First-principles data

crystal  space group  case  theory  lattice contribution to the thermal conductivity [W/mK]  lattice thermal conductivity κ_pure of isotopically pure material [W/mK]  κ_lat (grain size 100 nm) [W/mK]  phonon thermal diffusivity D_ph [mm²/s]  volumetric heat capacity at constant volume [MJ/(m³ K)]  heat-capacity-weighted phonon–phonon linewidth in per cent of frequency
EuCdB5O10  #14  at a temperature of 600 K  r2SCAN meta-GGA  2.0  2.1  1.8  0.58  3.53  2.5